First-principles data

In2CoNiSb2 (R3m) (+1% biaxial strain in the (10-10) plane) was studied in r2SCAN+rVV10, where its volume per atom equals 20 Å^3/atom. Within LDA, Hf3Te2 (I4/mmm) (+4.5% axial strain in the [100] direction) is found to have a volume per atom of 24 Å^3/atom. Within r²SCAN, Ru3AgCu2 (P4/mmm) is found to have a volume per atom of 14 Å^3/atom. Within r2SCAN+rVV10, OsTlOCl4 (C2/m) (+2% equibiaxial strain in (100)) is found to have a volume per atom of 22 Å^3/atom. Mg2Hg4TeSe5 (Cm) was studied in PBEsol, where its volume per atom equals 29 Å^3/atom. Ba2CuO2F (R-3m) was studied in PBEsol, where its volume per atom equals 21 Å^3/atom. Within PET-OMAD-S (machine-learned potential), Ta2TiSi2C5 (P3m1) is found to have a volume per atom of 12 Å^3/atom. Cd2HgTe3 (Cmc2_1) was studied in PET-OMAD-S (machine-learned potential), where its volume per atom equals 34 Å^3/atom.